Simulation summary

r²SCAN+SOC predicts that Rh3In (Pm-3m) has a mean atomic volume of 15.1 Å^3/atom.
GAM predicts that hexagonal NbFeIr6 (P-6m2) (remark: not the ground state) has a mean atomic volume of 14.5 Å^3/atom.
r²SCAN0 predicts that YZnPO (R-3m) has a mean atomic volume of 16.3 Å^3/atom.
r²SCAN predicts that tetragonal Hf3CB2 (I4/mmm) has a mean atomic volume of 13.5 Å^3/atom.
HSE06 predicts that α-NaBH4 (F-43m) has a mean atomic volume of 9.4 Å^3/atom.
LDA gives tetragonal MoNiCu (I4mm) a mean atomic volume of 12.0 Å^3/atom.
PET-OMat-S (machine-learned potential) predicts that tetragonal ZrVSn (I4/mmm) has a mean atomic volume of 19.8 Å^3/atom.
HSE06 predicts that cubic Nb6IrAl (Pm-3) has a mean atomic volume of 17.0 Å^3/atom.